First-principles data

Formula & Space group & Case & Method & Extinction ratio of the wire grid at 248 nm [dB] & Wire-grid transmission for the passed polarisation at 248 nm [%] \\
\hline
RbPbTiTaS$_6$ & #11 & - & Meep, on r2SCAN with the gap of HSE06 & 34.9 & 44 \\
NaVN2 & I-42d & gap: HSE06, wavelength: 248, period: 100, width: 30, height: 150 & Meep, on r2SCAN with the gap of HSE06 & 19.6 & 48 \\
Ga13O6Se9 & C2 & gap: HSE06, wavelength: 248, period: 100, width: 30, height: 150 & Meep, on r2SCAN with the gap of HSE06 & 44.2 & 32 \\
LiY$_3$Se$_4$ & #139 & gap: HSE06, wavelength: 248, period: 100, width: 30, height: 150 & Meep, on r2SCAN & 42.4 & 41 \\